compound & space group & system & theory & softest optical mode frequency at q = 0 (negative if unstable) [1/cm] \\
\hline
Pt$_{2}$PdBaO$_{6}$ & Cmmm & on the lattice of SrPdPt2O6 & DFT-PBEsol & 65.46 \\